Simulation summary

- excess Li atom in non-crystalline ZrSiO<sub>4</sub>, Fermi level at the middle of the band gap: r²SCAN+rVV10 on r²SCAN geometries (remark: not checked against measurements; a learned potential made the glass) minimum-energy charge state q 1 e
- hydroxylated α-cristobalite SiO<sub>2</sub>(101) with 4.9 single silanols per nm², reaction O-TaCl4* + SiH4 → O-TaHCl3* + SiH3Cl (ligand swap with a co-reactant; following O-H* + TaCl5 → O-TaCl4* + HCl; the grafted Ta is bonded to one O and one OH of the surface), A = 1.63 nm² per surface cell: RPBE//r²SCAN+rVV10 (remark: not checked against measurements) transition-state energy relative to the adsorbed state 0.70 eV, apparent barrier referenced to separated reactants 0.74 eV, activation energy of the reverse reaction starting from the adsorbed products 0.57 eV, overall reaction barrier, maximum energy rise from any state to a subsequent state, including product desorption 0.74 eV
- reaction Ru(acac)* → Ru* + acac* on Ru(10-11), acac: acetylacetonate: optB88-vdW//rev-vdW-DF2 (remark: the same calculation in rev-vdW-DF2 missed its lab check; close to its periodic image, so may depend on the cell's size; the barrier may be too low, as DFT didn't follow the whole path) transition-state energy relative to the adsorbed reactant 0.68 eV
- F-43m SiGe containing 7.3×10²⁰ cm⁻³ of Bi_Si defects (3.12% of Si sites), ordered alloy phase, periodic dopants in the neutral charge state, undoped r2SCAN lattice vectors, spin-orbit effects omitted: TASK on r²SCAN geometries (remark: the same calculation in HSE06 missed its lab check) rigid-band conductivity effective mass of the pure host at the same free-electron density 0.353 m_e, bare plasma energy for the same number of electrons in the rigid bands of the undoped host 1.69 eV
- a-In-Zn-O (cation ratio In:Zn = 1:5), O atom (bonded to 1 In and 3 Zn; 3.01 Å from the defect) at an O vacancy holding one H (charge +1; as H on metal; the missing O was bonded to 4 Zn; nearest metals Zn at 2.0 Å, Zn at 2.1 Å, Zn at 2.2 Å, Zn at 2.6 Å and Zn at 3.6 Å): DFT-r2SCAN (remark: not checked against measurements; a learned potential made the glass; includes a lasting rearrangement of the glass; without the cell's charged background, about 0.2 eV higher per unit of positive charge; with the core hole its sign may differ) initial-state O 1s core-level binding energy shift relative to the O average in the defect-free film 0.32 eV, defect-induced initial-state shift in the O 1s binding energy of the same atom 0.02 eV
- amorphous HfO2 on monolayer MoS2, O atom (bonded to 4 Hf at 2.09 to 2.43 Å; 2.6 Å from the defect's centre; 3.0 Å into the amorphous HfO2 from the interface) at an O dangling bond (backed by two Hf) (charge -1; 1.2 Å into the amorphous HfO2 from the interface) in a stack: r²SCAN ΔSCF on HSE06+D3(BJ) geometries (remark: atoms' shifts narrowly missed their lab check; one small model of the interface) defect-induced shift in the O 1s binding energy of the same atom -0.42 eV
- the reaction Cu(cyclo[CCHCHCHCH])(P(CH3)3)* → Cu(P(CH3)3)* + cyclo[CCHCHCHCH]* on Cu(111): harmonic transition-state theory on optB88-vdW//rev-vdW-DF2 (remark: the same calculation in rev-vdW-DF2 missed its lab check on barriers) decadic logarithm of the forward rate coefficient in s⁻¹ at 200 °C 4.5, decadic logarithm of the forward rate coefficient in s⁻¹ at 300 °C 6.1, decadic logarithm of the forward rate coefficient in s⁻¹ at 400 °C 7.3, log10 k<sub>b</sub> (s⁻¹ per site, unit coverages) at 300 °C 13.1
- a-In-Ga-O (cation ratio In:Ga = 3:1), O atom (bonded to 3 Ga; 3.10 Å from the defect) at an O vacancy (charge +2; the missing O was bonded to 1 In and 2 Ga; nearest metals Ga at 2.1 Å, In at 2.3 Å, Ga at 2.8 Å, In at 3.4 Å and Ga at 3.4 Å): LAK on r²SCAN geometries (remark: such values missed their lab check; a learned potential made the glass; includes a lasting rearrangement of the glass) ¹⁷O quadrupolar coupling constant C_Q 2.84 MHz